PbRhTiLi (space group F-43m) was studied in HSE06 hybrid DFT, where its calculated minimum direct energy gap equals 1.979 eV. Within TASK, SnCaSb2O8 (space group Cmmm) is found to have a calculated minimum direct energy gap of 2.408 eV. Within QSGW, Au2NaKSe2 (space group Amm2) is found to have a calculated minimum direct energy gap of 3.819 eV. Zn6MgSe5Te2 (space group R3m) was studied in GW (G0W0@r²SCAN), where its calculated minimum direct energy gap equals 1.626 eV. Sc2GaAlN4 (space group P4/mmm) (at 1.5 GPa) was studied in HSE06 hybrid DFT, where its calculated minimum direct energy gap equals 1.932 eV. Within r²SCANh, CaNaCO3F (space group P-6m2) is found to have a calculated minimum direct energy gap of 5.382 eV. Pt2TiS2Se4 (space group C2/m) (keeping the HfPt2S2Se4 lattice) was studied in HSE06+D3(BJ), where its calculated minimum direct energy gap equals 0.756 eV. Zn2HgS2Te (space group P3m1) was studied in GW (G0W0@HSE06), where its calculated minimum direct energy gap equals 0.995 eV.